We ran optB88-vdW//r²SCAN+rVV10 on dicarbonyl(methylcyclopentadienyl)(nitrosyl)molybdenum adsorbed on a full inhibitor layer of (dimethylamino)trimethylsilane (bound by SiMe3(NMe2) + H* → SiC3H9* + C2H7N; 2.8 per nm²) on amorphous SiO2 with 4.1 OH/nm² (1.45 nm² cell) (remark: not checked against measurements; one patch of a glass that a learned potential made; the slab has a lower form) and found that its adsorption energy of the intact molecule, negative when bound is -0.77 eV.
When MoO2Cl2 adsorbed on clean Cu(110) surface (1.08 nm² cell) is calculated with rev-vdW-DF2//r²SCAN+rVV10 (remark: this method missed its lab check on desorption; a structure isn't fully relaxed), the adsorption energy of the intact molecule, negative when bound is -2.04 eV.
When MoOCl4 adsorbed on aminated m-HfO2(001) slab carrying bridge-bonded NH2 (3.8 nm⁻²) and bridge-bonded OH (3.8 nm⁻²) (1.06 nm² cell) is calculated with optB88-vdW//r²SCAN+rVV10 (remark: not checked against measurements; the slab has a lower form), the adsorption energy of the intact molecule, negative when bound is -1.15 eV.
We ran rev-vdW-DF2//r²SCAN+rVV10 on (cyclopentadienyl)trimethoxohafnium adsorbed on a full inhibitor layer of acetic acid (bound by AcOH → C2H3O2* + ½ H2; 7.4 per nm²), less one molecule per cell, on clean W(110) surface (1.48 nm² cell) (remark: not checked against measurements) and found that its adsorption energy of the intact molecule, negative when bound is -0.38 eV.